DFT results

AuScS2 (P2/c); DFT-r2SCAN; energy of formation: -1.37 eV per atom
Bi2ZnZrO6 (R3); DFT-r2SCAN; electrons per atom (filled shells, Bi 6s): 1.8; band centre from the valence band top (filled shells, Bi 6s): -8.13 eV; electrons per atom (filled shells, Bi 6p): 1.3; band centre from the valence band top (filled shells, Bi 6p): -3.50 eV; electrons per atom (filled shells, Zn 3d): 9.9; band centre from the valence band top (filled shells, Zn 3d): -4.35 eV